Calculated properties

| Compound | Symmetry | Case | Theory | Cell volume per atom [Å^3/atom] |
|---|---|---|---|---|
| PbSnBaO$_3$ | Cc, No. 9 | - | AM05 | 21.4 |
| Zn$_2$Ni$_3$W | P4/mmm, No. 123 | - | PET-OMat-S (machine-learned potential) | 12.5 |
| Ir$_2$HfSc | Cmmm, No. 65 | - | optB88-vdW | 17.2 |
| chalcopyrite ZnSiN$_2$ | - | at 1.5 GPa | PBEsol | 10.2 |